Calculated properties

We ran PBEsol on HSE06 bands + SOC on sodium lithium strontium phosphide (Na2Li2SrP2) [R-3m] and found that its one-third of the trace of the electron mobility tensor at 300 K is 68.08 cm2/V·s, its 300 K electron mobility parallel to the basal plane is 58.31 cm2/V·s, its electron mobility μe in the c direction at 300 K is 87.62 cm2/V·s, its isotropically averaged hole mobility (T = 300 K) is 25.14 cm2/V·s, its basal-plane hole mobility at 300 K is 37.45 cm2/V·s and its c-axis hole mobility at 300 K is 0.525 cm2/V·s.